DFT results

hydroxylated α-cristobalite SiO2(101) (single silanols, 4.9 OH/nm²), reaction O-AsCl2* + H2O → O-AsCl(OH)* + HCl (co-reactant's ligand exchange; following O-H* + AsCl3 → O-AsCl2* + HCl; the grafted As is bonded to one O of the surface), calculated in a cell of 1.63 square nanometers; r2SCAN+rVV10 (remark: not checked against measurements); ΔE_ads of the pre-reaction complex (negative when bound): -0.79 eV; reaction energy with reactants and products at infinite separation: 0.26 eV; reaction energy ΔE at the best site sampled, with reactants and products at infinite separation: 0.01 eV; pre-desorption reaction energy E_rxn (vs. separated reactants): -0.11 eV; gaseous product desorption energy: 0.38 eV
Ge(111) with one F bonded to every outermost Ge atom, etch step (*Ge)3GeF + H2O(g) → (*Ge)2GeF(OH) + *GeH (H2O breaking the Ge-Ge back bond), simulation cell with a 1.25 nm² cross-section parallel to the surface; r2SCAN+rVV10 (remark: not checked against measurements); ΔE_ads before reaction (negative if bound): -0.57 eV; reaction energy from the separated reactants to the product: 0.45 eV